With r2SCAN, we obtain for gallium-site antimony in luzonite Ga3AlAs4 (alloy with ordered site occupancies) an antimony Bader net charge at a total defect charge of +2 of 0.60 e, an antimony Bader net charge at a total defect charge of +1 of 0.60 e and an antimony Bader net charge at a total defect charge of 0 of 0.59 e.